When FeGa2Y8 (100) (space group C2/m) (8.5 Å thick film) is calculated with GGA-PBEsol, the surface energy σ is 1.22 J m-2. When anti-post-perovskite NPV3 (110) (8.8 Å thick film) is calculated with PET-MAD-S 1.6 (machine-learned potential), the surface energy σ is 2.35 J m-2. When δ-titanium hydride (111) (10.1 Å thick film) is calculated with GGA-PBEsol, the surface energy σ is 1.54 J m-2. When Nb5Te4 (101) (space group I4/m) (10.3 Å thick film) is calculated with r²SCAN, the surface energy σ is 1.08 J m-2. We ran HSE on chalcopyrite BCuSe2 (110) (3.7 Å thick film) and found that its surface energy σ is 0.18 J m-2. When Au8Ga2Sc (001) (space group C2/m) (6.5 Å thick film) is calculated with GGA-PBEsol, the surface energy σ is 0.92 J m-2. When Ni3Sb (100) (space group I4/mmm) (7.3 Å thick film) is calculated with HSE (remark: doubtful: it includes the strain energy of another functional's geometry), the surface energy σ is 1.87 J m-2. When AuCuGe2Sr (100) (space group I-4m2) (8.7 Å thick film) is calculated with r2SCAN+SOC, the surface energy σ is 0.93 J m-2. We ran r²SCAN on K2PdTe2 (100) (space group Immm) (12.0 Å thick film) and found that its surface energy σ is 0.61 J m-2. We ran r²SCAN on GaGe2Sb (110) (space group I-42d) (8.4 Å thick film) and found that its surface energy σ is 0.80 J m-2. When orthorhombic perovskite CoF3Na (100) (11.2 Å thick film) is calculated with r2SCAN+rVV10 (remark: not the ground state; doubtful: it includes the strain energy of another functional's geometry), the surface energy σ is 0.76 J m-2. When the (10-11) surface of VW8Mo4 (space group R-3m) (11.4 Å film) is calculated with HSE (remark: doubtful: it includes the strain energy of another functional's geometry), the surface energy σ is 3.93 J m-2. When F2OSb2Sr2Zr2 (100) (space group I4/mmm) (8.6 Å thick film) is calculated with SOGGA (remark: doubtful: it includes the strain energy of another functional's geometry), the surface energy σ is 1.03 J m-2. When the (11-20) surface of Ti4SnC2Se (space group P-6m2) (6.4 Å film) is calculated with r²SCAN, the surface energy σ is 2.06 J m-2. We ran TM on CCaNNi (100) (space group P4/nmm) (5.1 Å thick film) (remark: doubtful: it includes the strain energy of another functional's geometry) and found that its surface energy σ is 1.67 J m-2. When a (100) slab of Mg2C3 (magnesium sesquicarbide) (space group C2/m) (18.6 Å thick film) is calculated with PET-MAD-S 1.6 (machine-learned potential), the surface energy σ is 1.72 J m-2. We ran MACE-MPA-0 (machine-learned potential) on Al2BaPt2 (100) (space group P4/nmm) (4.4 Å thick film) and found that its surface energy σ is 0.70 J m-2. When Ir5Ta (010) (space group Cmmm) (5.8 Å thick film) is calculated with r2SCAN+rVV10 (remark: doubtful: it includes the strain energy of another functional's geometry), the surface energy σ is 3.15 J m-2. When IrPtSi (110) (space group F-43m) (8.0 Å thick film) is calculated with HSE (remark: doubtful: it includes the strain energy of another functional's geometry), the surface energy σ is 2.28 J m-2. We ran GGA-PBEsol on CaGa2Sn (001) (space group Pnma) (11.3 Å thick film) and found that its surface energy σ is 0.58 J m-2. When the (110) surface of MnCo4Al5 (space group P4/mmm) (6.0 Å film) is calculated with r²SCAN (remark: doubtful), the surface energy σ is 2.19 J m-2. When IrLa2Pd (110) (space group Fm-3m) (10.1 Å thick film) is calculated with LDA (remark: doubtful: it includes the strain energy of another functional's geometry), the surface energy σ is 0.91 J m-2. We ran HSE on AgBi3Br2O4 (110) (space group Amm2) (3.9 Å thick film) (remark: doubtful: it includes the strain energy of another functional's geometry) and found that its surface energy σ is 0.39 J m-2. We ran GGA-PBEsol on C2HfTa (100) (space group P4/nmm) (8.0 Å thick film) and found that its surface energy σ is 3.65 J m-2. We ran r²SCAN on AlCo2W (110) (space group P4/mmm) (9.6 Å thick film) and found that its surface energy σ is 3.04 J m-2. When the (10-10) surface of Ti3W3Al2 (space group R32) (6.1 Å film) is calculated with r²SCAN, the surface energy σ is 2.43 J m-2. We ran optB86b-vdW on Pt4W (110) (space group I4/m) (4.4 Å thick film) (remark: doubtful: it includes the strain energy of another functional's geometry) and found that its surface energy σ is 2.58 J m-2. We ran HSE on La3N3Ni2P2 (100) (space group I4/mmm) (5.7 Å thick film) (remark: doubtful: it includes the strain energy of another functional's geometry) and found that its surface energy σ is 1.51 J m-2. When Ag3CoCu2 (100) (space group C2/m) (8.2 Å thick film) is calculated with HSE12 (remark: doubtful: it includes the strain energy of another functional's geometry), the surface energy σ is 1.13 J m-2. When the (110) surface of MgZrNi2 (space group Fm-3m) (8.7 Å film) is calculated with r²SCAN, the surface energy σ is 1.60 J m-2. When AgPd2Ti2 (100) (space group P4/mbm) (14.8 Å thick film) is calculated with GGA-PBEsol, the surface energy σ is 2.04 J m-2. We ran MS-PBEl on the (100) surface of CaAg2SiSe4 (space group I222) (7.0 Å film) (remark: doubtful: it includes the strain energy of another functional's geometry) and found that its surface energy σ is 0.10 J m-2.